Computed values

| Compound | System | Functional | Remark | W 4f7/2 BE (vs. EF, one-point calibration to experiment) [eV] | ΔEB(W 4f7/2) relative to the substrate line [eV] |
|---|---|---|---|---|---|
| clean W(110) | surface W atom (bonded to H and 10 W, and to 2 C and Ru of the adsorbate; 0.3 Å above the adsorbate-free surface's top heavy atom) beside intact adsorbed RuCpEt(CO)2, θ = 0.88 nm⁻² | PBEsol ΔSCF on r2SCAN+rVV10 geometries | its lab check passed, but had no case like this | 31.67 | 0.28 |